Simulation summary

clean α-Al₂O₃(0001) slab, surface Al atom (bonded to 3 O, and to Cl of the adsorbate; 0.5 Å above the adsorbate-free surface's top heavy atom) beside reacted GeCl4 (split into Cl3Ge (on Al and O) and Cl (on Al)), coverage 0.73 × 10¹⁴ cm⁻² by PBEsol ΔSCF on r2SCAN+rVV10 geometries (remark: its lab check passed, but had no case like this; other products may be lower) → Al 2p3/2 relative binding energy (substrate line set to zero) -0.72 eV
bare, unpassivated (110) RuAl, surface Al atom (bonded to 6 Ru and Al, and to O of the adsorbate; 0.1 Å above the adsorbate-free surface's top heavy atom) beside reacted NO (split into N (on Al and Ru) and O (on Al and Ru)), coverage 1.00 × 10¹⁴ cm⁻² by RPBE ΔSCF on r2SCAN+rVV10 geometries (remark: its lab check passed, but had no case like this; other products may be lower) → Al 2p3/2 relative binding energy (substrate line set to zero) 0.46 eV
bare, unpassivated (110) NiAl, surface Al atom (bonded to 6 Ni and 4 Al, and to O of the adsorbate; 0.1 Å above the adsorbate-free surface's top heavy atom) beside intact adsorbed NO, coverage 1.08 × 10¹⁴ cm⁻² by RPBE ΔSCF on r2SCAN+rVV10 geometries (remark: its lab check passed, but had no case like this) → Al 2p3/2 relative binding energy (substrate line set to zero) 0.60 eV
bare AlN(10-10), surface Al atom (bonded to 3 N, and to Cl of the adsorbate; level with the adsorbate-free surface's top heavy atom; Al-N 1.84 to 1.91 Å, Al-adsorbate Cl 2.29 Å; one of 2 alike) beside intact adsorbed HfCl4, coverage 1.08 per nm² by HSE06 ΔSCF on r2SCAN+rVV10 geometries (remark: its lab check passed, but had no case like this) → Al 2p3/2 relative binding energy (substrate line set to zero) 1.29 eV